Simulation summary

With r²SCAN, we obtain for a neutral sulfur monovacancy (4-fold site) in tetragonal In5S8 (I-4m2) (supercell of 26 atoms) a density of states within about 0.4 eV of the Fermi level of 0.079 states/eV per atom.